Simulation summary

r2SCAN+U run on CsCrF3 [#152] finished: cell volume per atom = 16.6 Å3/atom
PBEsol run on BaCdAu2(CN)6 [P1] finished: cell volume per atom = 19.8 Å3/atom